Computed values

Q: What does PBEsol give for monoclinic In₄TaNb₃O₁₆ (space group C2)?
A: The mixing energy relative to InTaO₄ and InNbO₄ in the C2 structure is -0.299 meV per atom.

Q: What does HSE06 give for monoclinic In₂TaNbO₈ (space group C2) (remark: doubtful: it includes the strain energy of another functional's geometry)?
A: The mixing energy relative to InTaO₄ and InNbO₄ in the C2 structure is 0.363 meV per atom.

Q: What does LDA give for monoclinic In₄Ta₃NbO₁₆ (space group C2) (remark: doubtful: it includes the strain energy of another functional's geometry)?
A: The mixing energy relative to InTaO₄ and InNbO₄ in the C2 structure is -0.719 meV per atom.